* the reactant complex of the gas-phase protolysis TiI4 + (CH3)3CNH2 → Ti((CH3)3CNH)I3 + HI, singlet: ωB97X-D3(BJ) Ti-I distance (bond that the reaction breaks) 2.62 Å, Ti-I Mayer bond order (bond that the reaction breaks) 1.14, H-N distance (bond that the reaction breaks) 1.02 Å, H-N Mayer bond order (bond that the reaction breaks) 0.93, Ti-N distance (bond that the reaction forms) 2.19 Å, Ti-N Mayer bond order (bond that the reaction forms) 0.56
* TiI4 + H → TiI3 + HI abstraction transition state in the gas phase, via the spin-doublet route: ωB97X-D3(BJ) Ti-I distance (breaking bond) 2.49 Å, Ti-I Mayer bond order (breaking bond) 1.33, H-I distance (forming bond) 3.29 Å, H-I Mayer bond order (forming bond) 0.00
* transition state for the insertion reaction TiI4 + SiF2 → Ti(SiF2I)I3 in the gas phase, via the spin-singlet route: ωB97X-D3(BJ) Ti-I distance (breaking bond) 2.51 Å, Ti-I Mayer bond order (breaking bond) 1.23, Ti-Si distance (forming bond) 3.64 Å, Ti-Si Mayer bond order (forming bond) 0.09, Si-I distance (forming bond) 3.26 Å, Si-I Mayer bond order (forming bond) 0.16